DFT results

- CsRbMg4Hg4As6 [Fmmm]: HSE06 hybrid DFT mixing energy relative to CsMg2Hg2As3 and RbMg2Hg2As3 in the Pmmm structure 0.738 meV per atom